First-principles data

compound; system; method; quadrupole coupling eQVzz/h of ²⁷Al [MHz]; net spin on the atom (in its Voronoi cell) [electrons]
AlN; Ag substituting for Al (Ag_{Al}), charge -1, spin 1/2, about C3v symmetry, nucleus: Al with 4 N at 1.86 to 1.91 Å, 1.86 Å from the atom with the most spin, mean of 3 alike; DD-PBE0 on HSE06 geometries; 4.00; 0.000